TaVMn2 (Cmmm, No. 65) / AM05 / calculated band gap E_g 0.00 eV